First-principles data

Formula	Symmetry	Case	Theory	Result	experiment
LaI3	P63/m	-	DFT (PBEsol)	elastic stiffness constant C33 42.73 GPa; elastic stiffness constant C44 22.88 GPa; VRH Poisson's ratio 0.278; polycrystalline longitudinal sound velocity 2.731 km s⁻¹; transverse elastic wave velocity in the polycrystal 1.513 km s⁻¹; Debye temperature from elastic constants 149.3 K	-
CaAlSiH	P3m1, #156	-1% biaxial strain in the (0001) plane	DFT (PBEsol)	elastic stiffness constant C33 59.50 GPa; elastic stiffness constant C44 42.43 GPa; strain-induced change in total energy 1.947 meV/atom; average in-plane normal stress (+ tensile, − compressive) -1.878 GPa; VRH Poisson's ratio 0.216; polycrystalline longitudinal sound velocity 6.961 km s⁻¹	-
ZrWAl6	P4/mmm, #123	-	DFT (PBEsol)	elastic stiffness constant C33 263.7 GPa; elastic stiffness constant C44 104.1 GPa; VRH Poisson's ratio 0.210; polycrystalline longitudinal sound velocity 6.642 km s⁻¹; transverse elastic wave velocity in the polycrystal 4.025 km s⁻¹; Debye temperature from elastic constants 526.7 K	-
ordered Ga0.5Al0.5P	P-4m2, #115	-	DFT (PBEsol)	elastic stiffness constant C33 130.7 GPa; elastic stiffness constant C44 62.79 GPa; VRH Poisson's ratio 0.260; estimated Vickers hardness (empirical correlation) 7.409 GPa; polycrystalline longitudinal sound velocity 6.824 km s⁻¹; transverse elastic wave velocity in the polycrystal 3.889 km s⁻¹	-
SnSi5	I-4m2, #119	-	DFT-LDA	elastic stiffness constant C33 136.5 GPa; elastic stiffness constant C44 61.27 GPa; VRH Poisson's ratio 0.245; estimated Vickers hardness (empirical correlation) 7.802 GPa; polycrystalline longitudinal sound velocity 6.833 km s⁻¹; transverse elastic wave velocity in the polycrystal 3.973 km s⁻¹	-
delta-Al3Ni2	-	-	DFT (PBEsol)	elastic stiffness constant C33 298.8 GPa; elastic stiffness constant C44 95.21 GPa; VRH Poisson's ratio 0.234; polycrystalline longitudinal sound velocity 7.374 km s⁻¹; transverse elastic wave velocity in the polycrystal 4.346 km s⁻¹; Debye temperature from elastic constants 602.3 K	-
B2PSb	R3m, #160	+1.5% uniaxial strain along [0001]	DFT (PBEsol)	elastic stiffness constant C33 301.4 GPa; elastic stiffness constant C44 94.81 GPa; strain-induced change in total energy 3.073 meV/atom; tension-positive uniaxial stress 4.486 GPa; VRH Poisson's ratio 0.160; polycrystalline longitudinal sound velocity 7.375 km s⁻¹	-
Ti2HfC3	I4/mmm, #139	-	DFT-LDA	elastic stiffness constant C33 581.3 GPa; elastic stiffness constant C44 170.6 GPa; VRH Poisson's ratio 0.213; polycrystalline longitudinal sound velocity 8.034 km s⁻¹; transverse elastic wave velocity in the polycrystal 4.853 km s⁻¹; Debye temperature from elastic constants 728.5 K	-
KLuS2	R-3m, #166	-	DFT (PBEsol)	elastic stiffness constant C33 85.10 GPa; elastic stiffness constant C44 30.84 GPa; VRH Poisson's ratio 0.231; polycrystalline longitudinal sound velocity 4.380 km s⁻¹; transverse elastic wave velocity in the polycrystal 2.592 km s⁻¹; Debye temperature from elastic constants 296.3 K	-
α-CuGaO2	-	at 20 GPa	DFT (PBEsol)	elastic stiffness constant C33 690.7 GPa; elastic stiffness constant C44 14.36 GPa; VRH Poisson's ratio 0.394	-
Al2GaN3	I4/mmm, #139	-	DFT (PBEsol)	elastic stiffness constant C33 410.6 GPa; elastic stiffness constant C44 268.9 GPa; VRH Poisson's ratio 0.193; polycrystalline longitudinal sound velocity 9.871 km s⁻¹; transverse elastic wave velocity in the polycrystal 6.087 km s⁻¹; Debye temperature from elastic constants 972.5 K	-
AlBNAs	R3m	-	DFT (PBEsol)	elastic stiffness constant C33 348.5 GPa; elastic stiffness constant C44 70.40 GPa; VRH Poisson's ratio 0.226; polycrystalline longitudinal sound velocity 8.253 km s⁻¹; transverse elastic wave velocity in the polycrystal 4.910 km s⁻¹; Debye temperature from elastic constants 699.3 K	-
NaMgAs	P4/nmm, #129	-	DFT (PBEsol)	elastic stiffness constant C33 66.21 GPa; elastic stiffness constant C44 16.00 GPa; VRH Poisson's ratio 0.250; polycrystalline longitudinal sound velocity 4.626 km s⁻¹; transverse elastic wave velocity in the polycrystal 2.670 km s⁻¹; Debye temperature from elastic constants 311.4 K	-
AlB2-type HfB2	P6/mmm, #191	-	DFT (PBEsol)	elastic stiffness constant C33 469.4 GPa; elastic stiffness constant C44 275.3 GPa; VRH Poisson's ratio 0.134; polycrystalline longitudinal sound velocity 7.264 km s⁻¹; transverse elastic wave velocity in the polycrystal 4.724 km s⁻¹; Debye temperature from elastic constants 722.4 K	Poisson's ratio = 0.12 (AlB2 type), Debye temperature = 550 K
ZrVWC2	R3m	-	DFT (r2SCAN)	elastic stiffness constant C33 462.5 GPa; elastic stiffness constant C44 128.2 GPa; isotropically averaged Drude plasma energy 4.235 eV; in-plane Drude plasma frequency 4.225 eV; ω_p ∥ c 4.255 eV; bulk resistivity × MFP, directional mean 15.84 10⁻¹⁶ Ω m²	-
ordered Mg0.5Zn0.5O	P3m1, #156	-	DFT (PBEsol)	elastic stiffness constant C33 175.0 GPa; elastic stiffness constant C44 43.00 GPa; VRH Poisson's ratio 0.353; polycrystalline longitudinal sound velocity 6.689 km s⁻¹; transverse elastic wave velocity in the polycrystal 3.189 km s⁻¹; Debye temperature from elastic constants 468.3 K	-